First-principles data

Formula	Symmetry	Theory	Result
GePtSb	P2$_{1}$/c, monoclinic	PET-OMat-S (machine-learned potential)	G$_{H}$ 47.97 GPa; Hill Young's modulus E$_{H}$ 125.3 GPa; Voigt-Reuss-Hill Poisson ratio ν$_{VRH}$ 0.306; longitudinal sound velocity v$_{l}$ (polycrystalline) 4.097 km/s; transverse acoustic velocity v$_{T}$ in polycrystalline form 2.167 km/s; Debye temperature from elastic wave velocities 261.0 K
Al$_{3}$Au$_{3}$S$_{5}$Se	Cm, monoclinic	hybrid DFT (HSE06)	G$_{H}$ 31.35 GPa; Hill Young's modulus E$_{H}$ 83.44 GPa; E$_{mix}$ (ref. AuAlS$_{2}$ and AuAlSe$_{2}$, both R$\bar{3}$m) 7.934 meV per atom; Voigt-Reuss-Hill Poisson ratio ν$_{VRH}$ 0.331; longitudinal sound velocity v$_{l}$ (polycrystalline) 4.436 km/s; transverse acoustic velocity v$_{T}$ in polycrystalline form 2.231 km/s
GeSc$_{3}$Te$_{2}$	C2/c, monoclinic	PET-OMat-S (machine-learned potential)	G$_{H}$ 36.89 GPa; Hill Young's modulus E$_{H}$ 93.03 GPa; Voigt-Reuss-Hill Poisson ratio ν$_{VRH}$ 0.261; longitudinal sound velocity v$_{l}$ (polycrystalline) 4.642 km/s; transverse acoustic velocity v$_{T}$ in polycrystalline form 2.640 km/s; Debye temperature from elastic wave velocities 302.1 K
InGaPAs	P2221	hybrid DFT (HSE06)	G$_{H}$ 40.85 GPa; Hill Young's modulus E$_{H}$ 101.0 GPa; Voigt-Reuss-Hill Poisson ratio ν$_{VRH}$ 0.237; Vickers hardness H$_{V}$ from an empirical formula 6.169 GPa; longitudinal sound velocity v$_{l}$ (polycrystalline) 4.860 km/s; transverse acoustic velocity v$_{T}$ in polycrystalline form 2.854 km/s